Simulation summary

FeCo4Ga (P3m1, no. 156) by a learned potential, quasi-harmonic to first order, on a structure that the potential relaxed and DFT didn't → MLIP-predicted c-axis CTE at 300 K 10.6 ppm/K
TiNb2C2 (R-3m, no. 166) by a learned potential, quasi-harmonic to first order, on a structure that the potential relaxed and DFT didn't → MLIP-predicted c-axis CTE at 300 K 5.4 ppm/K
ScGe (scandium monogermanide) (Cmcm, no. 63) by a learned potential, quasi-harmonic to first order, on a structure that the potential relaxed and DFT didn't → MLIP-predicted c-axis CTE at 300 K 12.2 ppm/K
ZnIn5O8 (F-43m) by a learned potential, quasi-harmonic to first order, on a structure that the potential relaxed and DFT didn't → MLIP-predicted c-axis CTE at 300 K 6.4 ppm/K
Nowotny–Juza lithium zinc arsenide by a learned potential, quasi-harmonic to first order, on a structure that the potential relaxed and DFT didn't → MLIP-predicted c-axis CTE at 300 K 15.7 ppm/K